Q: What does PET-OMat-S (machine-learned potential) give for As5BIn4 [R3m] (remark: without LO-TO splitting)?
A: The highest optical phonon frequency at Γ is 580 cm-1.

Q: What does DFT-r2SCAN give for GeSn2 [P3m1] (remark: without LO-TO splitting)?
A: The highest optical phonon frequency at Γ is 225 cm-1.